Computed values

ordered PbZr0.5Ti0.5O3 (space group R3m, #160), O-site Br (Br_O), occupying the 9b position, with site-to-neighbor distances to 1 Ti and 1 Zr averaging 2.05 Å by r²SCAN (remark: this charge state isn't settled) -> distance between Br and its nearest neighbor Ti in the 0 charge state 2.41 angstrom, off-center displacement of Br (charge state 0) 0.39 angstrom
reaction of Si(NH2)(NHSiH3)3 with H3PO4 in aqueous solution to form NH3 and Si(NHSiH3)3(OP(O)(OH)2), solutes in molecular (undissociated) form, 1 M in pure water, implicit solvation only by PBE0-D3(BJ)/SMD//B3LYP-D4 (remark: checked against only a few measurements) -> free energy of reaction ΔGr (T = 25 °C) -50.1 kJ/mol
ordered Hf0.5Zr0.5O2 (space group Pc, #7), Hf-site Al adjacent to Hf-site Y (Al_Hf–Y_Hf), polar orthorhombic phase, Hf and Zr in alternate (001) planes, charge -1, spin 1/2, about C1 symmetry, nucleus: O with 1 Al at 1.90 Å, 1 Zr at 2.33 Å and 1 Y at 2.56 Å, with the most spin by HSE (remark: this charge is never the stable one) -> ¹⁷O HFC principal value Aii (lowest in magnitude) 59.6 MHz, intermediate-magnitude principal value of the ¹⁷O hyperfine tensor 59.8 MHz, largest-magnitude principal value of the ¹⁷O hyperfine tensor -271 MHz, core-polarization contribution to the ¹⁷O isotropic hyperfine coupling constant 94.8 MHz
hydrogenated a-Si containing 10 atomic percent hydrogen (represented by H12Si108), reaction Si-Si + CH3OH → Si-OCH3 + H-Si of one molecule with one Si-Si bond, at one 2.47 Å bond picked for a low transition state, with the attacked Si bonded to 4 Si, and the leaving Si to 4 Si at angles of 102°, 104° and 135° to the bond, at the transition state by r2SCAN+rVV10 (remark: a learned potential made the glass; other bonds change too; the highest of 3 saddles) -> net Bader charge of the silicon atom under attack -0.05 e, Bader charge on the leaving Si atom 0.06 e, q_Bader(O of the molecule) -1.32 e, Bader charge q(H) of the transferred atom -0.01 e
B1 PbS, C at an interstitial site (C_i), μi = μi(pure element) for every species by rev-vdW-DF2 with HSE06 band edges (remark: a lower state may be missing; not checked against measurements) -> midgap formation energy 4.36 eV, most stable charge state with the Fermi level at midgap 0.00 e
α-cristobalite SiO2(101) surface with 4.9 single silanol groups/nm², reaction B-O-H* + ZrCl4 → B-O-ZrCl3* + HCl (next cycle's ligand exchange; following O-H* + BCl3 → O-BCl2* + HCl and then O-BCl2* + H2O → O-BCl(OH)* + HCl and then O-BCl(OH)* + H2O → O-B(OH)2* + HCl; the grafted B is bonded to one O of the surface), 1.63 nm² supercell by r2SCAN+rVV10 -> ε_HOMO of the starting slab relative to the vacuum level -8.05 eV, E_LUMO − E_vac of the slab before reaction -1.42 eV, change in outward dipole moment per cell from the initial surface to the transition state -0.48 e Å
buckled-dimer Si0.5Ge0.5(100)p(2×2) surface without adsorbates, O atom (bonded to 2 Si of the surface; one of 3 alike) of reacted O3 (split into 3 × O (on Si)), adsorption density 0.82 nm⁻² by PBEsol ΔSCF on r2SCAN+rVV10 geometries (remark: not checked against measurements; one random arrangement of the alloy; other products may be lower) -> O 1s binding energy minus that of O bonded to O in gaseous O3 -5.72 eV
post-reaction complex of the abstraction AlH(CH3)2 + O → AlH(CH2)(CH3) + OH in the gas phase, S = 1 by ωB97X-D3(BJ) -> C–H separation for the bond that undergoes scission in the reaction 3.29 angstrom, C-H Mayer bond order (bond broken by the reaction) 0.00, r(O–H) for the bond made in the reaction 0.96 angstrom, MBO(O–H) for the bond formed during the reaction 0.95
Pd2Si (space group P-62m), Cr on Si's site, the lowest of the inequivalent sites, rich limits set by the pure elements or spontaneous vacancies, ignoring other compounds by RPBE on r2SCAN geometries (remark: not checked against measurements) -> dissolution energy of Cr from bulk Cr (Pd-rich) 0.14 eV, dissolution energy of Cr from bulk Cr (Si-rich) 2.13 eV
rutile TiO2 (space group P42/mnm), Cr on Ti's site, net spin 0 μB at charge +2 and 1 μB at charge +1 by HISS (remark: a lower electronic state was found; depends on the cell's size; from an extrapolated curve; such barriers missed their lab check, and real ones can be far lower) -> classical electron trapping barrier from configuration-coordinate potential energy curves, defect charge +2 before capture 2.09 eV
HfC (space group Fm-3m, #225), B at an interstitial site (B_i), lowest-energy site, B coordinated by 3 C and 1 Hf by r²SCAN -> B LVM energy (lowest of 3 modes, fixed host) 81 meV, second-lowest of the three local vibrational mode energies of B (host atoms fixed) 81 meV, ħω_max of the three B modes (fixed host) 94 meV
amorphous In-Zn oxide (In:Zn = 1:2), O atom (bonded to 2 In and 2 Zn; 3.21 Å from the defect) at interstitial H (charge -1; as H on metal; nearest metals Zn at 1.7 Å, Zn at 1.8 Å, In at 2.9 Å, Zn at 3.0 Å and Zn at 3.2 Å) by HSE06 on r2SCAN geometries (remark: such values missed their lab check; a learned potential made the glass; usually not the lowest form at this charge) -> C_Q (e²qQ/h) of ¹⁷O 1.24 MHz
bare (111)-oriented Ir, band of the antisymmetric Ti-N stretch of N bonded to two C, Ir and Ti (mixed with the skeletal bend at N bonded to two C, Ir and Ti; one mode per cell) at the reacting site after the step Ti(NMe2)4 → Ti(NMe2)3* + NMe2*, cell area 1.0 nm² by r2SCAN+rVV10 (remark: the product may have lower forms) -> average length of the bonds undergoing the stretching vibration 2.032 angstrom, interatomic force constant along the bond axis, from the Cartesian Hessian 10.3 eV/Å², weight of the assigned motion in the band 42 %
rhombohedral perovskite LaAlO3, Al-site Fe (Fe_Al), lowest-energy configuration for each charge state by DD-r2SCAN (remark: rough, as the host's stress is far from linear; not checked against measurements) -> relaxation volume (charge state -1, electron reservoir at the VBM) 10.9 Å³, relaxation volume for q = -1, EF at the CBM 12.2 Å³
In solute at the bcc Mo Σ5 (001) twist grain boundary, area per solute atom of 0.99 nm² by GGA-PBEsol (remark: the same calculation in r2SCAN missed its lab check) -> minimum segregation energy over all sites, relative to a substitutional site in bulk Mo (negative if bound) -0.69 eV
ordered In0.5Al0.5P (space group P-4m2, #115), P-site H (H_P) by DD-RSH-CAM (remark: a charge may not be stable) -> (1-/2-) CTL above the VBM 2.08 eV, (1-/2-) CTL below the CBM 0.30 eV
gaseous Mn(OH)(acac), name: (acetylacetonato)(hydroxo)manganese by B2GP-PLYP-D3(BJ)//ωB97X-D3(BJ) (remark: not checked against measurements) -> adiabatic IE 7.71 eV, EA (vertical) -0.06 eV, adiabatic electron affinity 0.29 eV, anion vertical detachment energy 0.57 eV
4H-SiC, C-site B adjacent to Si-site Mg (B_C–Mg_Si), on the quasi-cubic site of C and the quasi-cubic site of Si, net spin 1 μB at charge -2 and 0 μB at charge -3 by HSE (remark: the pair isn't bound at some charges) -> mass-weighted atomic displacement between the relaxed -2 and -3 charge states 0.71 amu^½ Å, peak atomic displacement for the -2/-3 charge-state pair 0.05 angstrom
Mg_Hf in the Mo(110)–m-HfO2(010)–Mo(110) capacitor stack, 2.8 Å from the terminating plane of the electrode at interface 1, local bonding 1 Mo + 5 O, density per area 9.4×10¹³ cm⁻² by LAK (remark: one site in one model; includes another atom's leaving its site) -> number of electrons transferred from the defect to the electrode (Bader) -0.73, Bader charge on Mg 1.72 e
AlN:Sr,Ti (4.17 and 4.17 cat%, respectively), layered hexagonal structure with the layers fixed flat, no applied stress, one SQS realization with cell contents Al44Sr2Ti2N48 by r²SCAN (remark: not checked against measurements) -> a-axis length 3.339 angstrom, lattice constant c 4.223 angstrom
substitutional Al on the Mo sublattice at the (211) twin boundary in C11b MoSi2, substitutional at the most compressed Mo site, one solute per 0.85 nm² by r²SCAN (remark: not checked against measurements) -> ΔE_seg from a substitutional site in bulk MoSi2 (negative = attractive) -0.52 eV
gas-phase reaction Rh(cod)Cp + PH3 → Rh(PH2)(cod) + CpH, cod: 1,5-cyclooctadiene by transition-state theory with Eckart tunneling on PW6B95-D3(BJ)//ωB97X-D3(BJ) (remark: the same calculation in ωB97M-V missed its lab check on rates) -> log10 of the high-pressure-limit rate constant (cm³ molecule⁻¹ s⁻¹) at 100 °C -30.5, log10 of the high-pressure-limit rate constant (cm³ molecule⁻¹ s⁻¹) at 200 °C -27.0, log10 of the high-pressure-limit rate constant (cm³ molecule⁻¹ s⁻¹) at 300 °C -24.6, log10 of the high-pressure-limit rate constant (cm³ molecule⁻¹ s⁻¹) at 400 °C -23.0
amorphous HfSiO4, reaction Si-O + HCl → Si-Cl + H-O of one molecule with one Si-O bond, at one 1.62 Å bond picked as typical, with the attacked Si bonded to 4 O, and the leaving O to 2 Si at an angle of 138° to the bond by r2SCAN+rVV10 (remark: not checked against measurements; a learned potential made the glass; other bonds change too; the search is unsure in glasses with a metal) -> pre-reactive complex energy relative to the separated reactants (free molecule and empty glass) 0.82 eV
bare La2O3(0001) in its hexagonal polymorph, ordered monolayer of C6H6O (R-OH → RO* + H*, R = phenyl, H* on a surface anion), 4.99 molecules/nm², 2 per cell by optB88-vdW on rev-vdW-DF2 geometries (remark: not checked against measurements; includes a rearrangement of the surface) -> grafting energy per molecule from the vapour onto the ungrafted surface (favourable when negative) -1.85 eV
monoclinic HfO2, Hf-site Lu adjacent to an O-site vacancy (Lu_Hf–V_O), O sublattice position coordinated by 3 Hf atoms, mean separation 2.08 Å, total spin magnetization 0 μB (charge state -1), 1 μB (charge state -2) by HISS (remark: the pair isn't bound at some charges; such barriers missed their lab check, and real ones can be far lower) -> classical electron trapping barrier from configuration-coordinate potential energy curves, defect charge -1 before capture 0.11 eV
Nb_Al in the topmost plane of θ-CuAl2(001) (Al termination), Nb shifts off the site during geometry optimization by rev-vdW-DF2 (remark: this method missed its lab check on pure metals) -> substitution energy E_sub (Nb on the Al site, elemental solid reference states) 0.86 eV, segregation energy ΔE_seg referenced to a like site 4.7 Å beneath the surface (negative values favour this site) 0.61 eV
amorphous InGaZnO4 capped with amorphous Al2O3, In atom (bonded to 5 O at 2.04 to 2.32 Å; 3.2 Å from the defect's centre; 0.9 Å into the amorphous InGaZnO4 from the interface) at an O vacancy with added N (charge +4; spin moment 1 μB; 3.4 Å into the amorphous InGaZnO4 from the interface) in a stack by PBEsol ΔSCF on HSE06 geometries (remark: atoms' shifts narrowly missed their lab check; one small model of the interface; the mean of any spin-split line; includes a wider rearrangement of the stack; an unsure alignment; atoms move off their sites; the defect has rebonded away from its first site) -> core-level shift (CLS) of In 3d from its mean binding energy inside the pristine (defect-free) amorphous InGaZnO4 1.07 eV
amorphous In-Ga-Zn oxide (In:Ga:Zn = 1:3:6), Ga atom (bonded to 4 O at 1.82 to 1.89 Å) (the lower in coupling of 2 such), defect-free, quenched sample 7 by r2SCAN with semicore states (remark: such values missed their lab check; a learned potential made the glass) -> quadrupole interaction constant C_Q of the ⁷¹Ga nucleus 13.7 MHz
HfO2:(Mg,Nb) in the polar Pca2₁ phase, on 3.12% and 6.25% of cation sites respectively, stress-free, single Hf29Nb2MgO64 special quasirandom structure, lowest-barrier path found without constraints for polarization reversal in 32 formula units by r2SCAN+rVV10 -> volume per cation at the transition state 32.66 Å³, calculated bandgap (at the transition state) 3.60 eV
an extra W atom in hydrogenated amorphous silicon, with 10% H, mean over cells' lowest sites by DD-PBE0 on r2SCAN geometries (remark: not checked against measurements; a learned potential made the glass; charge or spin leaves the guest in some cells) -> (1+/0) CTL above the VBM 0.45 eV
Cd in place of Al at the 180° domain wall on (11-20) in wurtzite AlN, the armchair inversion boundary, charge -1, one defect per 107 Å² of wall, wall moving held flat by HSE06 on r2SCAN+rVV10 geometries (remark: not checked against measurements; uncorrected for its images' field, which can attract the wall) -> Eb (wall step through the defect, easier direction) 1.972 eV, domain-wall step barrier through the defect, harder direction 1.972 eV, overall barrier to wall passage through the defect, lower-barrier direction 2.269 eV, overall migration barrier of the domain wall past the defect in the harder direction 2.269 eV
(111) surface of nickel with one adatom, reaction Ni(tfac)* → Ni(tfac)(g) (tfac = trifluoroacetylacetonate) at the added Ni atom (originally bonded to 3 Ni), 1.30 nm² surface cell by RPBE//r2SCAN+rVV10 (remark: not checked against measurements) -> desorption energy of the etching product 0.66 eV